formula  theory  remark  ideal work of separation [J/m²]
bcc W symmetric tilt GB (Σ57, rotation axis [1$\bar{1}$0], GB plane (774))  GGA-PBEsol  not checked against measurements  5.10
Σ65 (810)[001] symmetric tilt grain boundary in fcc Rh  RPBE  not checked against measurements  3.08